We ran PBEsol on orthorhombic Ti63Bi (Fmm2, #42) and found that its ρ_calc is 4.97 g/cm3, its energy above the convex hull of competing phases is 22 meV atom⁻¹ and its electronic density of states at the Fermi level N(EF) is 0.98 per eV per atom.
We ran MS2 on monoclinic Sc17Ru9Hg9 (Cm, #8) and found that its ρ_calc is 8.71 g/cm3 and its electronic density of states at the Fermi level N(EF) is 0.47 per eV per atom.
When Zr3RuO (Cmcm) is calculated with r²SCAN, the ρ_calc is 7.73 g/cm3, the energy above the convex hull of competing phases is 50 meV atom⁻¹, the cohesive energy Ec is 6.67 eV per atom and the electronic density of states at the Fermi level N(EF) is 0.49 per eV per atom.
We ran r²SCANh on triclinic Sr16Y7Bi8RhO48 (P-1, #2) and found that its ρ_calc is 6.52 g/cm3 and its energy above the convex hull of competing phases is 8 meV atom⁻¹.
We ran r²SCAN on hexagonal ErCu4Be (P-6m2, #187) and found that its ρ_calc is 8.65 g/cm3, its energy above the convex hull of competing phases is 45 meV atom⁻¹ and its electronic density of states at the Fermi level N(EF) is 0.55 per eV per atom.
We ran r²SCAN on rhombohedral Nb13V26C26O (R-3, #148) (no spin) and found that its ρ_calc is 6.54 g/cm3, its cohesive energy Ec is 6.75 eV per atom and its electronic density of states at the Fermi level N(EF) is 0.523 per eV per atom.
We ran r²SCAN on SrSCl (Immm) and found that its ρ_calc is 3.10 g/cm3, its energy above the convex hull of competing phases is 16 meV atom⁻¹ and its cohesive energy Ec is 4.25 eV per atom.
We ran r²SCAN on V5Mo4Al (P4/mmm) and found that its ρ_calc is 7.69 g/cm3, its energy above the convex hull of competing phases is 33 meV atom⁻¹, its cohesive energy Ec is 5.11 eV per atom and its electronic density of states at the Fermi level N(EF) is 0.54 per eV per atom.
When rhombohedral Ca15HgAl24O52 (R3m, #160) is calculated with r²SCAN, the ρ_calc is 2.79 g/cm3, the energy above the convex hull of competing phases is 45 meV atom⁻¹ and the cohesive energy Ec is 6.10 eV per atom.
When tetragonal Au2ZnAl (P4mm, #99) is calculated with r²SCAN, the ρ_calc is 12.31 g/cm3, the energy above the convex hull of competing phases is 11 meV atom⁻¹, the cohesive energy Ec is 3.29 eV per atom and the electronic density of states at the Fermi level N(EF) is 0.24 per eV per atom.
When monoclinic Zr24W7MoN48 (Cm, #8) is calculated with r²SCAN, the ρ_calc is 7.05 g/cm3, the energy above the convex hull of competing phases is 2 meV atom⁻¹ and the cohesive energy Ec is 6.75 eV per atom.
We ran r²SCAN on monoclinic Gd7InNb8O32 (C2, #5) and found that its ρ_calc is 6.81 g/cm3, its energy above the convex hull of competing phases is 12 meV atom⁻¹ and its cohesive energy Ec is 6.89 eV per atom.
We ran r²SCAN on rhombohedral Bi2FeGaO6 (R3, #146) and found that its ρ_calc is 8.59 g/cm3, its energy above the convex hull of competing phases is 41 meV atom⁻¹ and its cohesive energy Ec is 4.44 eV per atom.
We ran r²SCAN on cubic ZrGa (Fm-3m, #225) and found that its ρ_calc is 6.46 g/cm3, its cohesive energy Ec is 4.64 eV per atom and its electronic density of states at the Fermi level N(EF) is 0.666 per eV per atom.
When tetragonal Li2AgSn2 (I4_1/amd, #141) is calculated with r²SCAN, the ρ_calc is 5.67 g/cm3, the energy above the convex hull of competing phases is -27 meV atom⁻¹, the cohesive energy Ec is 2.83 eV per atom and the electronic density of states at the Fermi level N(EF) is 0.22 per eV per atom.
We ran r²SCAN on triclinic NaSmF4 (P1, #1) and found that its ρ_calc is 5.44 g/cm3 and its energy above the convex hull of competing phases is -28 meV atom⁻¹.
We ran r²SCAN on orthorhombic CsZnTl4 (Immm, #71) and found that its ρ_calc is 7.95 g/cm3, its energy above the convex hull of competing phases is 3 meV atom⁻¹, its cohesive energy Ec is 1.85 eV per atom and its electronic density of states at the Fermi level N(EF) is 0.30 per eV per atom.
When CaZnSe2 (Pmn21) is calculated with r²SCAN+rVV10, the ρ_calc is 4.60 g/cm3, the energy above the convex hull of competing phases is 137 meV atom⁻¹ and the cohesive energy Ec is 3.77 eV per atom.
When Ba2GaSnN (P21/m) is calculated with r²SCAN, the ρ_calc is 5.36 g/cm3, the energy above the convex hull of competing phases is -17 meV atom⁻¹ and the cohesive energy Ec is 3.76 eV per atom.
When Cd2In2S5 (R3m) is calculated with r²SCAN+rVV10, the ρ_calc is 4.68 g/cm3, the energy above the convex hull of competing phases is 106 meV atom⁻¹ and the cohesive energy Ec is 3.30 eV per atom.
We ran r²SCAN on tetragonal Gd3Ni2Si2N3 (I4/mmm, #139) and found that its ρ_calc is 8.04 g/cm3, its energy above the convex hull of competing phases is 8 meV atom⁻¹, its cohesive energy Ec is 5.82 eV per atom and its electronic density of states at the Fermi level N(EF) is 0.27 per eV per atom.
When triclinic Ca12PtV7O32 (P1, #1) is calculated with r²SCAN, the ρ_calc is 3.87 g/cm3, the energy above the convex hull of competing phases is 28 meV atom⁻¹ and the cohesive energy Ec is 5.87 eV per atom.
We ran r²SCAN on orthorhombic Rh16W7O44(ClO4) (Fmmm, #69) and found that its ρ_calc is 7.95 g/cm3, its energy above the convex hull of competing phases is 114 meV atom⁻¹ and its cohesive energy Ec is 5.23 eV per atom.
We ran r²SCAN on orthorhombic WNi3 (Pmmn, #59) and found that its ρ_calc is 12.91 g/cm3, its energy above the convex hull of competing phases is -10 meV atom⁻¹, its cohesive energy Ec is 5.55 eV per atom and its electronic density of states at the Fermi level N(EF) is 0.63 per eV per atom.